Calculated properties

- amorphous Ga2O3, Ga atom (neighbours O at 1.86, 1.86, 1.89 and 1.90 Å; nearest metal Ga at 2.90 Å; 2.35 Å from the defect) at interstitial H (charge 0; as a hydroxyl; nearest metals Ga at 2.4 Å, Ga at 2.6 Å, Ga at 2.6 Å, Ga at 3.2 Å and Ga at 3.2 Å): r2SCAN meta-GGA (remark: a learned potential made the glass; this form is never the stable one in HSE06) s-projected atomic spin population (PAW sphere) 0.004 electrons, p component of the local spin magnetization in the PAW sphere -0.002 electrons, n_d↑ − n_d↓ in the atom's PAW sphere 0.001 electrons
- the gas-phase ligand exchange NiCl2 + Si2H6 → NiHCl + SiH3SiH2Cl: ωB97X-D3(BJ) r(Ni–Cl) of the reacting bond in the first reactant 2.07 Å, MBO of the reacting Ni–Cl bond in reactant 1 1.15, Hirshfeld charge of Ni in the first reactant 0.41 e, length of the silicon–hydrogen bond that reacts in the second reactant 1.49 Å, MBO of the reacting Si–H bond in reactant 2 0.95, Hirshfeld partial charge on Si at the reaction site of the second reactant 0.2 e
- *CH2CHC → *CHCHC + *H over Ru(10-11): r²SCAN+rVV10//rev-vdW-DF2 (remark: not checked against measurements) reaction energy at infinite separation of the adsorbed species -0.46 eV
- InGaZnO4 (P2/m, #10), sulfur atom occupying an oxygen lattice site (S_O), cation-ordered structure, O site coordinated by 3 In + 1 Zn (mean distance 2.12 Å), total magnetic moment 0 μB for q = +4 and 1 μB for q = +3: r2SCAN meta-GGA (remark: it has rearranged away from the named sites; one charge is never the lowest (negative U); an unsure charge correction) ΔQ (+4/+3) 7.75 amu^½ Å, maximum ionic displacement between the +4 and +3 charge states 0.67 Å
- HfZrO4 (Pc), La on Hf's site next to interstitial H, polar orthorhombic phase, Hf and Zr in alternate (001) planes, charge 0, C1 symmetry, atom: the defect's H, with 1 O, 1 Zr, 1 Hf and 1 La as neighbours: r2SCAN meta-GGA H...O separation to the closest acceptor toward which the O-H bond is directed 1.93 Å, O···O distance to the nearest acceptor that the O–H bond points toward 2.65 Å, O-H···O angle to the nearest acceptor that the O-H bond points toward 129 degrees
- a-HfSiO4, one Ne atom, energetically preferred site in one glass model, centered 3.21 Å from the nearest atom of the unperturbed network, closest approach Ne–O at 3.21 Å, guest at rest: r²SCAN+rVV10 (remark: a learned potential made the glass) highest harmonic eigenfrequency of the guest with the glass immobilised 50 1/cm, 2nd highest harmonic frequency of the guest (host atoms fixed) 40 1/cm
- a-SiO2 (4.1 OH/nm²), reaction O-H* + butanal → O-(butanal·H)*, in-plane cell area 1.45 nm², pressure of the gas 10 Pa: transition-state theory on HSE06-D3(BJ)//r²SCAN+rVV10 (remark: r2SCAN+rVV10 missed its lab check on sticking probabilities; one patch of a glass that a learned potential made; the slab has a lower form) k_B T² d ln k/dT for the reaction from the adsorbed state at 250 °C 1.29 eV, common logarithm of the forward reaction rate coefficient (per second, from the adsorbed state) at 250 °C 0.0, base-10 logarithm of the reverse rate coefficient in s⁻¹ at 250 °C 5.3, log10 of the forward rate per site in s⁻¹ at 250 °C, ignoring the reverse reaction -2.7
- gaseous WEtCl5: PBE0-D3(BJ) W-L bond length (L bound through C) 2.138 Å, shortest center-to-ligand W-Cl distance 2.282 Å, d_max(W-Cl), center to ligand 2.313 Å, central W atomic charge from intrinsic atomic orbitals 1.38 e, Bader charge of the central W atom 2.48 e
- amorphous In-Zn oxide (In:Zn = 1:3), Zn atom (bonded to 4 O; 2.64 Å from the defect) at interstitial H (charge -1; as H on metal; nearest metals Zn at 1.6 Å, Zn at 1.7 Å, Zn at 2.6 Å, Zn at 2.6 Å and Zn at 2.8 Å): r2SCAN meta-GGA (remark: such values missed their lab check; a learned potential made the glass; usually not the lowest form at this charge; includes a lasting rearrangement of the glass) ⁶⁷Zn quadrupolar coupling constant C_Q 16.1 MHz, asymmetry parameter η of the electric field gradient tensor 0.75
- gaseous CrO3: PBE0-D3(BJ) molecular dipole 2.95 D, HOMO eigenvalue -9.34 eV, theoretical energy difference between the LUMO and the HOMO 4.07 eV, zero-point vibrational energy 25.5 kJ mol⁻¹, standard molar entropy at 298 K 276 J/(mol K), harmonic vibrational frequency of the most intense IR band 1110 1/cm
- reaction Sn(CH3)(OH)2-OSn(OH)2CH3 + H3PO4 (aqueous Sn–O cleavage, tin-oxo resist cluster model), 1 M etchant, 3 more waters treated explicitly, bond from the metal to the incoming group forms first: ωB97M-V/SMD//B3LYP-D4 (remark: this method missed its lab check; the metal has fewer neighbors than in many solids, so may react far more easily than its film; the metal may hold too few waters; ωB97M-V's barriers on metals are below measured ones; forms with a further bridge, which can be much lower, were left out) ΔG‡(25 °C, largest rise from reactants or any earlier minimum, incl. off-path) 26.6 kJ mol⁻¹, log10 of the per-bond transition state theory rate in s⁻¹ at 25 °C in 1 M etchant 8.1
- bare monoclinic WO3(001), ordered monolayer of the thiol C18H38S (R-SH → RS* + H*, R = octadecyl, H* on a surface anion): rev-vdW-DF2 (remark: not checked against measurements; a small difference, which magnifies errors; at one density or more, protons moved, so the layer isn't quite the equation's product) incremental reaction energy per added molecule (1.84 → 3.69 nm⁻², negative if exothermic) -2.5 eV
- an adlayer of chd on Rh(211), 1.78 nm² cell, chd: 1,3-cyclohexadiene: optB88-vdW//rev-vdW-DF2 (remark: not checked against measurements; lies above a mixture of thinner and denser layers in rev-vdW-DF2) mean adsorption energy per adsorbate at 2.8 per nm² (negative values mean binding) -2.16 eV
- amorphous indium gallium zinc oxide with an atomic ratio of In:Ga:Zn = 5:1:6, O atom (bonded to 3 In; 2.50 Å from the defect) at an O vacancy (charge 0; the missing O was bonded to 2 In, 1 Ga and 1 Zn; nearest metals Ga at 1.6 Å, In at 1.8 Å, Zn at 2.3 Å, In at 2.7 Å and In at 3.5 Å): r2SCAN meta-GGA (remark: such values missed their lab check; a learned potential made the glass) oxygen-17 quadrupolar coupling C_Q 4.48 MHz, asymmetry parameter η of the electric field gradient tensor 0.42
- wurtzite ZnO co-doped with Na (4.17% of cation sites) and Sc (4.17% of cation sites), σ = 0, monodomain, single SQS configuration, Zn44Na2Sc2O48: DFT-LDA (remark: the same calculation in r2SCAN+rVV10 missed its lab check) d33 14.7 pm/V, d31 -7.0 pm/V, d15 -13.7 pm/V, d33,f with in-plane substrate clamping, along c 6.70 pm/V
- baddeleyite (ZrO2), lithium atom occupying a zirconium lattice site (Li_Zr), total magnetic moment 1 μB for q = -2 and 0 μB for q = -3: DD-r²SCAN (remark: one charge is never the lowest (negative U); from an extrapolated curve; such barriers missed their lab check, and real ones can be far lower) Marcus-theory energy barrier to electron capture, initial charge -2 1.26 eV
- amorphous indium gallium zinc oxide with an atomic ratio of In:Ga:Zn = 3:1:2, O atom (bonded to 1 In and 3 Zn at 2.01 to 2.11 Å), defect-free quenched configuration #6: r²SCAN with semicore states (remark: such values missed their lab check; a learned potential made the glass) oxygen-17 quadrupolar coupling C_Q -2.01 MHz
- ZrPtGa (P-62m), r2SCAN structure: r²SCAN + Boltzmann transport with a constant mean free path (remark: this method missed its lab check; so anisotropic that a polycrystal's value can lie far from the mean; numerically unsure, as it hardly conducts in one direction) weak-field ordinary Hall coefficient at 295 K with the magnetic field along the a axis 0.152 ×10⁻¹⁰ m³/C, ordinary Hall coefficient R_0 in the low-field limit (T = 295 K, H ∥ c, negative for electrons) -19.4 ×10⁻¹⁰ m³/C, direction-averaged ordinary low-field Hall coefficient R_H at 295 K (negative for electrons) -6.37 ×10⁻¹⁰ m³/C
- monoclinic HfO2 (P21/c), interstitial O, charge -1, spin 1/2, about C1 symmetry, nucleus: Hf with 8 O at 2.06 to 2.31 Å, 2.1 Å from the atom with the most spin: DD-PBE0 on HSE06 geometries (remark: this charge is never the stable one) net unpaired spin inside the atomic Voronoi polyhedron -0.015 electrons
- amorphous indium gallium zinc oxide with an atomic ratio of In:Ga:Zn = 2:2:1, O atom (bonded to 1 In, 2 Ga and 1 Zn; 2.66 Å from the defect) at interstitial H (charge +1; as a hydroxyl; nearest metals Ga at 2.4 Å, In at 2.5 Å, Ga at 2.7 Å, Ga at 2.8 Å and In at 3.2 Å): r2SCAN meta-GGA (remark: such values missed their lab check; a learned potential made the glass; the sign means little, as η is near 1) oxygen-17 quadrupolar coupling C_Q -3.82 MHz, asymmetry parameter η of the electric field gradient tensor 0.92
- beta-Si3N4 (P63/m, #176), hydrogen atom occupying a nitrogen lattice site (H_N), threefold-axis N site (2c), charge state 0, off-site H configuration, isotropic average: PBEsol (partly with r²SCAN force constants) + T-matrix and Boltzmann transport (remark: the same calculation in r2SCAN missed its lab check; this method makes the pure crystal's conductivity far too high; rough, as an atom is too loosely held to be harmonic) lattice thermal conductivity at 300 K for a defect concentration of 1 × 10¹⁷ cm⁻³ 162 W/(m·K), lattice thermal conductivity at 300 K for a defect concentration of 1 × 10¹⁸ cm⁻³ 158 W/(m·K), k_L (300 K, defect conc. 1e19 cm⁻³) 131 W/(m·K), lattice heat conductivity for 1 × 10²⁰ defects per cubic centimetre at 300 K 62.8 W/(m·K)
- gaseous MgF(NH2), name: amidofluoromagnesium: binary-encounter-Bethe (BEB) theory on Hartree-Fock orbitals with an ωB97M-V threshold (remark: not checked against measurements) σ_ion (total, electron impact, 10 eV) 0.103 Å², σ_ion (total, electron impact, 12 eV) 0.402 Å², σ_ion (total, electron impact, 15 eV) 0.872 Å², σ_ion (total, electron impact, 20 eV) 2.15 Å², σ_ion (total, electron impact, 30 eV) 3.97 Å², σ_ion (total, electron impact, 50 eV) 5.55 Å²
- substitutional O on the Si site 2.3 Å below the Mo/Si-terminated (110) surface of tetragonal MoSi2: RPBE on rescaled rev-vdW-DF2 geometries (remark: the same calculation in rev-vdW-DF2 missed its lab check on pure metals) E_sub (O from H2O(g) − H2(g), Si to Si(s)) 3.81 eV, segregation energy ΔE_seg referenced to a like site 4.5 Å beneath the surface (negative values favour this site) -0.25 eV
- EI fragmentation pathway CoBr + e⁻ → Co⁺ + Br + 2e⁻ (gas phase): r²SCAN-D4//ωB97X-D3(BJ) (remark: not checked against measurements; the double hybrid and the other functionals disagree; includes a large, rough spin-orbit shift) thermodynamic threshold (T = 0 K) 11.44 eV
- perovskite phase of LaScO3, P21/m phase, (001) film, biaxial strain of -2%, a ≤ b in pseudocubic notation: PBEsol on r²SCAN+rVV10 geometries (remark: not checked against measurements) average a-axis dynamical effective charge of oxygen -2.81 e, mean O BEC along b -2.69 e, ⟨Z*_cc⟩ of O -2.77 e
- O at an interstitial site in amorphous In-Ga-Zn oxide (In:Ga:Zn = 3:1:1 at. ratio), where at net charge 0 the defect is a peroxide dumbbell, its two O ends bound to In at 2.26/2.29/2.31 Å and 2.27/2.28 Å respectively: HISS (remark: a learned potential made the glass; not checked against measurements, and a related check on crystals missed; a single hole may be bound too weakly; one site in one model) effective two-electron correlation energy (U_eff) -0.39 eV
- solution-phase reaction HF + SiF2(CH2SiH3)2 → SiH3(CH3) + SiF3(CH2SiH3) (solvent: water), undissociated solutes at 1 mol L⁻¹ in pure water, no explicit solvent molecules: PBE0-D3(BJ)/SMD//B3LYP-D4 (remark: checked against only a few measurements; the continuum hydrates HF too weakly) ΔG of reaction (25 °C) -113.4 kJ mol⁻¹
- polar Pca2₁ HfO2 with cation-site fractions of 3.12% In and 3.12% Nb, no applied stress, one quasirandom Hf30InNbO64 supercell, single-domain homogeneous reversal, Pbcm-mediated, O crossing from one side of the cation planes to the other: DFT-LDA (remark: not checked against measurements) ferroelectric switching energy barrier 159.4 meV per formula unit, energy of the polarization-reversed state with respect to the starting state, for a fixed dopant arrangement 0.0 meV per formula unit, half the switched polarization along c 67.4 μC cm⁻²
- methyl-terminated OSG (SiCOH) with Me/Si = 1.0 (Si22C22O33H66 cell), reaction Si-O + HCl → Si-Cl + H-O of one molecule with one Si-O bond, at one 1.64 Å bond picked for a low transition state, with the attacked Si bonded to O at 1.61, O at 1.64, O at 1.64 and C at 1.84 Å, and the leaving O to 2 Si at an angle of 127° to the bond: PBE0-D3(BJ) on r²SCAN+rVV10 geometries (remark: not checked against measurements; the glass is a bond-switching model) E(pre-reaction complex) − E(empty glass) − E(free molecule) -0.48 eV
- interstitial O in amorphous In-Ga-Zn oxide (In:Ga:Zn = 1:1:2), charge -2, as an oxide ion, with O bonded to Zn at 1.90 Å, Zn at 1.95 Å, Zn at 2.00 Å, In at 2.27 Å: r2SCAN meta-GGA (remark: a learned potential made the glass) highest local vibrational mode frequency of the defect (harmonic, frozen host) 614 1/cm, Bader charge of that O -1.31 e
- amorphous SiBCN containing 8 atomic percent hydrogen (modeled as Si28B24N54C8H10), one He atom, energetically preferred site in one glass model, centered 3.03 Å from the nearest atom of the unperturbed network, closest approach He–H at 3.03 Å: r²SCAN on r²SCAN+rVV10 geometries (remark: not checked against measurements; the glass is a bond-switching model) E_sol (vs. free gas, < 0 if bound) 0.00 eV
- GaN(0001), with three Cl for every four top Ga atoms, etch step *GaCl2 + HF(g) → *GaCl2-F + H (on 1 N) (HF splitting its H-F bond), A = 1.05 nm² per surface cell: rev-vdW-DF2//r²SCAN+rVV10 (remark: not checked against measurements; other bonds change too; the polar slab has an unscreened field) reaction energy of the same dissociation from separated reactants to the lowest-energy product found (bonding may differ from the equation) 0.58 eV